Simulation summary

HSE06 hybrid DFT gives a (11-20) film of MgLa2HfO6 (about 11 Å thick) an ionization potential of 6.72 eV.
HISS+SOC gives a (010)-oriented In2Ga3P4As surface [Cm] (8.0 Å film) an ionization potential of 5.90 eV.
HSE06 hybrid DFT predicts that a neutral Ag-on-Se antisite (3-fold site) in a sheet of AgBSe2 (32-atom cell) (remark: doubtful) has an ionization potential of 4.71 eV.
HISS predicts that a 2D sheet of Bi2Se2Te [R3m] (1 layer) (remark: doubtful) has an ionization potential of 6.00 eV.
N12 gives a (11-20)-oriented CaHgI2 surface [R-3m] (15.4 Å film) an ionization potential of 5.56 eV.
r2SCAN meta-GGA predicts that a (100)-oriented CdSn4Te5 surface [I4] (9.8 Å film) has an ionization potential of 4.19 eV.
EV93 gives a 2D sheet of ZrPtSe4 [C2/m] (2 layers) an ionization potential of 4.96 eV.
vdW-DF-cx predicts that a (010) surface slab of Sr2Zn3O5 (about 8 Å thick (on the ordered crystal's own axes), with Cd for the outermost Zn) has an ionization potential of 4.20 eV.
HSE06 hybrid DFT gives a (110) surface slab of FrTlCl3 (about 8 Å thick, with Br for the outermost Cl) an ionization potential of 6.96 eV.
r2SCAN meta-GGA predicts that a (110)-oriented LiC2HO2 surface [P-1] (8.9 Å film) has an ionization potential of 6.81 eV.
r2SCAN meta-GGA gives a (10-10)-oriented Fr2ThI6 surface [P-3m1] (7.3 Å film) an ionization potential of 5.80 eV.
r2SCAN meta-GGA gives the (10-10) surface of CdSn3Se4 [R-3m] (3.6 Å film) an ionization potential of 4.63 eV.
HISS gives the (110) surface of Sc2CrF8 [C2/m] (15.3 Å film) an ionization potential of 8.27 eV.
r2SCAN meta-GGA gives a (11-20)-oriented CsCaSbCl6 surface [P312] (14.0 Å film) an ionization potential of 6.87 eV.
N12-SX predicts that a (110)-oriented MgCu2SiS2Se2 surface [Fmm2] (11.0 Å film) has an ionization potential of 6.09 eV.
rev-vdW-DF2 gives a 2D sheet of platinum disulfide (PtS2) [P63mc] (1 layer) an ionization potential of 6.56 eV.
HISS predicts that a (11-20)-oriented OsTlO3 surface [R-3] (8.2 Å film) has an ionization potential of 5.03 eV.
DFT (PBEsol) gives the (001) surface of Ge [P42/mnm] (10.0 Å film, hydrogen-capped) an ionization potential of 5.01 eV.
r2SCAN+D3(BJ) gives a 2D sheet of Mg2Al2S3Te2 [P-3m1] (1 layer) an ionization potential of 5.54 eV.
r2SCAN meta-GGA gives a (10-11)-oriented alpha-quartz germanium dioxide surface [P3121] (6.9 Å film) an ionization potential of 7.99 eV.
r2SCAN meta-GGA predicts that a neutral missing Se atom (site 1 of 2) in a sheet of HBiSe2O6 (30-atom cell) (remark: doubtful) has an ionization potential of 6.01 eV.
r2SCAN+D3(BJ)-ATM predicts that a (100)-oriented Ba4SbTe2Cl surface [I4/mmm] (10.3 Å film) has an ionization potential of 3.21 eV.
HSE06 hybrid DFT gives a (010)-oriented V2Ti2O7 surface [C2/m] (8.6 Å film) an ionization potential of 5.79 eV.
rVV10 predicts that a 2D sheet of Hf3Zr2S4Se6 [Cm] (2 layers) has an ionization potential of 5.89 eV.